Relaxed structures from a DFT study of NH2 adsorbed on Ru(0001) precovered with 5.9 C2H5 per nm²

They can include metastable forms and reference structures, such as a clean host or a free molecule. Learned potentials proposed many of the starting structures, and made any amorphous part.

A slab (C12H32NRu64), relaxed in rev-vdW-DF2 with the first 32 atoms held:
109
Lattice="10.8425 0 0 -5.4212 9.3898 0 0 0 25" pbc="T T F"
Ru 0 1.565 6
Ru 2.711 1.565 6
Ru 5.421 1.565 6
Ru 8.132 1.565 6
Ru -1.355 3.912 6
Ru 1.355 3.912 6
Ru 4.066 3.912 6
Ru 6.777 3.912 6
Ru -2.711 6.26 6
Ru 0 6.26 6
Ru 2.711 6.26 6
Ru 5.421 6.26 6
Ru -4.066 8.607 6
Ru -1.355 8.607 6
Ru 1.355 8.607 6
Ru 4.066 8.607 6
Ru 1.355 0.783 8.138
Ru 4.066 0.783 8.138
Ru 6.777 0.783 8.138
Ru 9.487 0.783 8.138
Ru 0 3.13 8.138
Ru 2.711 3.13 8.138
Ru 5.421 3.13 8.138
Ru 8.132 3.13 8.138
Ru -1.355 5.477 8.138
Ru 1.355 5.477 8.138
Ru 4.066 5.477 8.138
Ru 6.777 5.477 8.138
Ru -2.711 7.825 8.138
Ru 0 7.825 8.138
Ru 2.711 7.825 8.138
Ru 5.421 7.825 8.138
Ru 8.126 1.548 10.248
Ru -0.014 1.552 10.244
Ru 1.36 3.921 10.249
Ru 2.721 1.571 10.266
Ru 5.443 1.559 10.269
Ru -1.36 3.905 10.27
Ru 4.046 3.915 10.261
Ru 6.782 3.893 10.275
Ru 2.705 6.239 10.269
Ru -2.705 6.275 10.267
Ru 0.013 6.259 10.288
Ru 5.429 6.264 10.264
Ru -4.045 8.601 10.269
Ru -1.347 8.597 10.274
Ru 1.346 8.612 10.267
Ru 4.074 8.618 10.264
Ru 1.348 0.777 12.297
Ru 4.074 0.76 12.306
Ru 0.022 3.111 12.299
Ru 5.378 3.137 12.326
Ru -1.361 5.455 12.331
Ru 6.786 5.465 12.289
Ru 4.101 5.557 12.343
Ru -0.009 7.837 12.328
Ru 5.393 7.798 12.34
Ru 2.682 7.865 12.28
Ru 6.803 0.792 12.402
Ru 9.544 0.825 12.383
Ru 2.791 3.154 12.363
Ru 8.16 3.184 12.353
Ru 1.363 5.47 12.405
Ru -2.711 7.821 12.404
C -0.042 1.46 14.046
N 4.645 6.756 14.028
H 1.076 1.101 14.096
H 0.118 2.606 14.155
C 3.87 3.081 14.248
H 5.024 3.195 14.227
C -2.325 4.18 14.244
H -1.64 5.107 14.248
H 3.827 0.909 14.641
C 6.915 0.929 14.562
H 6.536 5.061 14.649
C 1.377 5.673 14.57
H 3.899 7.178 14.591
C -2.91 7.874 14.572
H -1.68 3.443 14.745
H 5.344 6.407 14.692
H 0.755 6.563 14.74
H 7.612 1.754 14.761
H 3.591 4.018 14.758
H 2.414 5.973 14.783
H -3.376 8.846 14.79
H 5.929 1.258 14.911
H -3.657 7.122 14.861
H 2.861 8.672 14.948
C 3.601 1.874 15.142
H -0.85 8.373 15.11
C 7.343 4.51 15.165
H 1.168 8.292 15.311
C 1.919 9.087 15.345
H 2.541 1.825 15.432
H 1.533 3.669 15.449
H -1.27 6.683 15.415
C -1.666 7.709 15.435
C -0.483 1.054 15.462
H 6.88 3.581 15.53
H -0.093 4.368 15.554
C 0.978 4.606 15.584
H 4.945 9.349 15.555
H 9.347 1.413 15.687
H 7.652 5.111 16.039
H 4.201 1.893 16.071
H 0.199 1.467 16.227
H 2.1 9.322 16.413
H -1.879 7.953 16.494
H 1.192 4.964 16.61

A slab (C12H32NRu64), relaxed in rev-vdW-DF2 with the first 32 atoms held:
109
Lattice="10.8425 0 0 -5.4212 9.3898 0 0 0 25" pbc="T T F"
Ru 0 1.565 6
Ru 2.711 1.565 6
Ru 5.421 1.565 6
Ru 8.132 1.565 6
Ru -1.355 3.912 6
Ru 1.355 3.912 6
Ru 4.066 3.912 6
Ru 6.777 3.912 6
Ru -2.711 6.26 6
Ru 0 6.26 6
Ru 2.711 6.26 6
Ru 5.421 6.26 6
Ru -4.066 8.607 6
Ru -1.355 8.607 6
Ru 1.355 8.607 6
Ru 4.066 8.607 6
Ru 1.355 0.783 8.138
Ru 4.066 0.783 8.138
Ru 6.777 0.783 8.138
Ru 9.487 0.783 8.138
Ru 0 3.13 8.138
Ru 2.711 3.13 8.138
Ru 5.421 3.13 8.138
Ru 8.132 3.13 8.138
Ru -1.355 5.477 8.138
Ru 1.355 5.477 8.138
Ru 4.066 5.477 8.138
Ru 6.777 5.477 8.138
Ru -2.711 7.825 8.138
Ru 0 7.825 8.138
Ru 2.711 7.825 8.138
Ru 5.421 7.825 8.138
Ru 5.423 1.564 10.236
Ru 1.36 3.937 10.239
Ru 1.346 8.594 10.248
Ru 0 1.548 10.279
Ru 2.724 1.565 10.264
Ru 8.149 1.56 10.278
Ru -1.351 3.913 10.258
Ru 4.086 3.898 10.257
Ru 6.787 3.897 10.278
Ru -2.7 6.235 10.278
Ru -0.005 6.256 10.253
Ru 2.711 6.277 10.271
Ru 5.431 6.282 10.266
Ru -4.079 8.61 10.286
Ru -1.345 8.603 10.262
Ru 4.085 8.605 10.276
Ru 6.734 0.792 12.279
Ru 0.032 3.177 12.3
Ru 2.71 3.178 12.288
Ru 5.415 3.193 12.348
Ru 6.758 5.448 12.311
Ru 4.078 5.479 12.298
Ru -2.705 7.768 12.303
Ru 2.685 7.851 12.333
Ru 1.423 0.787 12.353
Ru 4.009 0.802 12.36
Ru 9.496 0.848 12.386
Ru 8.161 3.104 12.353
Ru -1.369 5.528 12.381
Ru 1.357 5.454 12.358
Ru 0.061 7.851 12.362
Ru 5.424 7.861 12.425
H 6.634 0.442 14.075
N 2.735 0.743 14.057
H 2.389 3.457 14.143
C 1.448 4.144 14.062
C 5.332 4.461 14.087
C 1.122 8.657 14.068
H 0.595 3.389 14.178
H 4.434 5.182 14.202
H 6.201 5.178 14.246
H 2.215 8.3 14.184
C 9.002 1.754 14.324
H 8.371 2.718 14.316
C -1.773 6.41 14.309
H -2.505 7.29 14.275
H -0.831 6.883 14.602
C 5.605 7.901 14.602
H 8.26 1.019 14.66
H 2.748 1.562 14.67
H -2.69 9.3 14.654
H 6.337 7.11 14.831
H -4.741 8.855 14.832
H 0.123 1.382 15.269
H 7.682 4.982 15.289
H 3.799 6.861 15.297
H 4.416 2.926 15.351
H 6.184 2.966 15.434
C 5.286 3.599 15.362
C 1.486 4.862 15.42
C -0.815 1.924 15.461
C -2.232 5.531 15.478
H 2.345 5.542 15.479
C 4.412 7.741 15.539
C 0.575 8.523 15.503
H 3.75 8.618 15.509
H -0.561 2.975 15.645
H 0.575 5.457 15.558
H -0.456 8.904 15.558
H -1.464 4.776 15.7
H 0.585 7.481 15.845
H 1.19 9.104 16.215
H 1.555 4.147 16.262
H 5.229 4.225 16.271
H 9.611 1.535 16.407
H -2.377 6.131 16.396
H 4.752 7.627 16.587

A slab (C12H32NRu64), relaxed in rev-vdW-DF2 with the first 32 atoms held:
109
Lattice="10.8425 0 0 -5.4212 9.3898 0 0 0 25" pbc="T T F"
Ru 0 1.565 6
Ru 2.711 1.565 6
Ru 5.421 1.565 6
Ru 8.132 1.565 6
Ru -1.355 3.912 6
Ru 1.355 3.912 6
Ru 4.066 3.912 6
Ru 6.777 3.912 6
Ru -2.711 6.26 6
Ru 0 6.26 6
Ru 2.711 6.26 6
Ru 5.421 6.26 6
Ru -4.066 8.607 6
Ru -1.355 8.607 6
Ru 1.355 8.607 6
Ru 4.066 8.607 6
Ru 1.355 0.783 8.138
Ru 4.066 0.783 8.138
Ru 6.777 0.783 8.138
Ru 9.487 0.783 8.138
Ru 0 3.13 8.138
Ru 2.711 3.13 8.138
Ru 5.421 3.13 8.138
Ru 8.132 3.13 8.138
Ru -1.355 5.477 8.138
Ru 1.355 5.477 8.138
Ru 4.066 5.477 8.138
Ru 6.777 5.477 8.138
Ru -2.711 7.825 8.138
Ru 0 7.825 8.138
Ru 2.711 7.825 8.138
Ru 5.421 7.825 8.138
Ru 4.064 3.928 10.243
Ru 4.083 8.587 10.246
Ru -0.003 1.585 10.261
Ru 2.721 1.562 10.282
Ru 5.423 1.554 10.28
Ru 8.143 1.572 10.26
Ru -1.348 3.906 10.276
Ru 1.343 3.907 10.276
Ru 6.804 3.893 10.276
Ru -2.71 6.267 10.266
Ru 0.001 6.258 10.26
Ru 2.73 6.269 10.267
Ru 5.421 6.261 10.252
Ru -4.062 8.601 10.257
Ru -1.361 8.623 10.275
Ru 1.389 8.613 10.261
Ru 1.351 0.754 12.307
Ru 6.798 0.81 12.312
Ru 9.493 0.77 12.315
Ru 5.397 3.136 12.302
Ru 2.719 3.152 12.315
Ru 6.752 5.446 12.315
Ru 1.355 5.466 12.303
Ru -1.359 5.557 12.338
Ru 0.058 7.871 12.28
Ru 4.062 0.765 12.398
Ru 0.002 3.163 12.383
Ru 8.1 3.183 12.401
Ru 4.066 5.448 12.369
Ru -2.689 7.793 12.351
Ru 2.683 7.82 12.372
Ru 5.402 7.89 12.357
N -1.945 6.802 14.029
C 4.063 4.126 14.08
C 5.397 9.207 14.065
H 0.885 0.503 14.21
H 9.952 0.572 14.208
H 3.16 3.413 14.209
H 4.941 3.381 14.156
H 6.965 4.9 14.303
H 0.704 7.58 14.329
C 1.793 7.883 14.331
C 7.698 4.015 14.359
H 7.043 0.693 14.51
C 0.191 3.24 14.53
H 1.365 5.098 14.53
C 4.237 0.661 14.569
H -2.188 4.472 14.641
H -1.274 7.31 14.614
H -2.636 6.379 14.657
H -0.565 9.159 14.744
H 4.884 1.51 14.831
H 0.964 2.498 14.777
H 2.254 7.051 14.889
H -0.753 2.868 14.96
C 0.575 4.582 15.134
C 1.924 9.187 15.103
H -0.273 5.276 15.198
C 5.368 8.341 15.336
H 6.312 2.615 15.386
C 4.15 4.839 15.44
H 4.461 7.725 15.362
H 6.23 7.659 15.358
H -2.965 9.111 15.411
H 2.961 9.371 15.409
H 2.426 1.499 15.488
C 7.25 3.162 15.545
H 5.087 5.408 15.512
C 3.078 0.615 15.554
H 3.32 5.544 15.577
H 8.025 2.415 15.775
H 1.292 9.213 16.01
H 1.014 4.482 16.146
H 4.12 4.116 16.276
H 5.401 8.962 16.251
H 7.12 3.785 16.449
H 3.462 0.581 16.593

A slab (C12H32NRu64), relaxed in rev-vdW-DF2 with the first 32 atoms held:
109
Lattice="10.8425 0 0 -5.4212 9.3898 0 0 0 25" pbc="T T F"
Ru 0 1.565 6
Ru 2.711 1.565 6
Ru 5.421 1.565 6
Ru 8.132 1.565 6
Ru -1.355 3.912 6
Ru 1.355 3.912 6
Ru 4.066 3.912 6
Ru 6.777 3.912 6
Ru -2.711 6.26 6
Ru 0 6.26 6
Ru 2.711 6.26 6
Ru 5.421 6.26 6
Ru -4.066 8.607 6
Ru -1.355 8.607 6
Ru 1.355 8.607 6
Ru 4.066 8.607 6
Ru 1.355 0.783 8.138
Ru 4.066 0.783 8.138
Ru 6.777 0.783 8.138
Ru 9.487 0.783 8.138
Ru 0 3.13 8.138
Ru 2.711 3.13 8.138
Ru 5.421 3.13 8.138
Ru 8.132 3.13 8.138
Ru -1.355 5.477 8.138
Ru 1.355 5.477 8.138
Ru 4.066 5.477 8.138
Ru 6.777 5.477 8.138
Ru -2.711 7.825 8.138
Ru 0 7.825 8.138
Ru 2.711 7.825 8.138
Ru 5.421 7.825 8.138
Ru 2.727 1.57 10.237
Ru 5.41 6.26 10.241
Ru 0.003 1.581 10.254
Ru 5.418 1.562 10.273
Ru 8.146 1.578 10.3
Ru -1.354 3.905 10.26
Ru 1.355 3.904 10.269
Ru 4.06 3.911 10.276
Ru 6.805 3.893 10.267
Ru -2.698 6.254 10.267
Ru 0.01 6.25 10.278
Ru 2.721 6.275 10.258
Ru -4.052 8.585 10.255
Ru -1.37 8.617 10.261
Ru 1.396 8.608 10.272
Ru 4.076 8.579 10.278
Ru 1.392 0.733 12.276
Ru 4.122 0.746 12.346
Ru 6.779 0.801 12.315
Ru 9.514 0.774 12.311
Ru 2.69 3.112 12.327
Ru 5.418 3.121 12.31
Ru 1.391 5.472 12.316
Ru 4.135 5.473 12.343
Ru 6.726 5.468 12.309
Ru 0.02 7.854 12.27
Ru 8.17 3.13 12.411
Ru 0.071 3.162 12.366
Ru -1.358 5.512 12.357
Ru -2.671 7.745 12.369
Ru 2.731 7.839 12.44
Ru 5.464 7.896 12.373
N -1.952 6.666 14.046
C 5.116 0.142 14.133
H 1.17 0.528 14.129
C -5.127 9.145 14.122
C 5.232 5.186 14.198
H 6.367 5.397 14.225
H 0.021 8.442 14.213
H 10.242 0.414 14.318
H 6.107 0.671 14.291
H 2.228 2.816 14.264
C 1.168 3.265 14.251
H 1.868 5.353 14.327
H 5.257 2.952 14.412
C 8.25 2.787 14.564
H -2.629 6.189 14.645
C 2.542 7.74 14.646
H 9.068 2.057 14.689
H -1.233 7.064 14.656
H 7.331 2.229 14.8
H 4.859 6.04 14.781
H 1.559 7.264 14.791
H 0.633 2.528 14.877
C 1.254 4.626 14.926
H 3.278 6.959 14.885
C 5.016 3.89 14.976
H 0.272 5.077 15.111
H 3.961 3.798 15.267
H -3.941 7.778 15.343
C 4.275 0.396 15.397
C -4.846 8.394 15.433
H -2.063 9.181 15.368
H 3.971 1.448 15.474
H -1.463 4.418 15.486
H 8.993 0.048 15.643
C 8.442 3.867 15.623
H 7.623 4.604 15.639
H 7.241 0.161 15.68
H 5.16 7.738 15.704
C 2.655 8.841 15.702
H 5.637 3.83 15.889
H 1.806 4.599 15.887
H 4.835 0.135 16.315
H -4.699 9.099 16.272
H 8.466 3.414 16.633
H 2.646 8.38 16.709
